Q: What does r²SCAN+rVV10 give for tetragonal BiBa₄SbN (No. 107)?
A: The electric field gradient V_zz at Bi is -12.4 ×10²¹ V/m², the asymmetry parameter of the electric field gradient at Bi is 0.00, the Bi NQCC (absolute value) is 126 MHz, the highest nuclear quadrupole resonance frequency of bismuth is 21.0 MHz, the electric field gradient V_zz at Sb is -4.49 ×10²¹ V/m² and the asymmetry parameter of the electric field gradient at Sb is 0.00.

Q: What does r²SCAN+U shifted to the HSE06 gap give for triclinic Mo₅Li₁₂O₁₇ (No. 2)?
A: The refractive index in the long-wavelength limit is 2.21, the electronic contribution to the dielectric constant is 4.91, the optical constant n at 589 nm is 2.24, the optical birefringence (λ → ∞) is 0.148, the 589 nm birefringence is 0.329 and the direct absorption onset at α = 1 μm⁻¹ is 1.75 eV.

Task: estimate the r²SCAN+rVV10 result for C13H13BrCuN2O2 (P-1).
Answer: shortest H–O bond length 0.98 Å, shortest H–C bond length 1.08 Å, shortest N–C bond length 1.29 Å, shortest C–O bond length 1.32 Å, shortest N–Cu bond length 1.94 Å and shortest Cu–Br bond length 2.34 Å

Q: What does r²SCAN+rVV10 give for C28H24CoN18 (P-1)?
A: The number of electrons in occupied 3d states per Co atom is 7.2, the normalized first moment of the occupied Co 3d projected density of states about the VBM is -1.79 eV, the number of electrons in occupied 2p states per C atom is 2.6, the normalized first moment of the occupied C 2p projected density of states about the VBM is -5.79 eV, the number of electrons in occupied 2p states per N atom is 3.4 and the normalized first moment of the occupied N 2p projected density of states about the VBM is -4.92 eV.

Task: estimate the r²SCAN+rVV10 result for orthorhombic AlKSb₄ (No. 62).
Answer: ΔE_hull 0.0 meV/atom, E_coh per atom 2.95 eV per atom, ρ 4.66 g/cc and spin-orbit-corrected formation energy per atom -0.304 eV per atom

Task: estimate the r²SCAN+rVV10 shifted to the HSE06 gap result for Zn2RuCl8 (P-1).
Answer: refractive index in the long-wavelength limit 2.17, electronic contribution to the dielectric constant 4.70, optical constant n at 589 nm 1.59, optical birefringence (λ → ∞) 0.309, 589 nm birefringence 1.929 and direct absorption onset at α = 1 μm⁻¹ 1.85 eV

Q: What does r²SCAN shifted to the HSE06 gap give for LaZr2F11 (Ibam)?
A: The refractive index in the long-wavelength limit is 1.50, the electronic contribution to the dielectric constant is 2.25, the optical constant n at 589 nm is 1.51, the optical birefringence (λ → ∞) is 0.012, the 589 nm birefringence is 0.012 and the Abbe number (ν_d) is 78.

Q: What does DFT-r2SCAN give for orthorhombic Ga₄MnLa (No. 63)?
A: The formation energy per atom is -0.44 eV per atom.

Task: estimate the DFT-r2SCAN result for hexagonal Ti₃GeN₂ (No. 194).
Answer: B_0 210 GPa

Q: What does DFT-r2SCAN give for orthorhombic Ga₃Sr₂Si (No. 69)?
A: The wavelength of the dip in R(λ) is 430 nm and the reflectivity at the dip wavelength is 40 %.

Task: estimate the DFT-r2SCAN result for orthorhombic Al₆Ir₅Fe (No. 65).
Answer: formation energy per atom -0.93 eV per atom

Task: estimate the DFT-r2SCAN result for rhombohedral In₄YSrO₈ (No. 160).
Answer: cell volume per atom 15.1 A^3/atom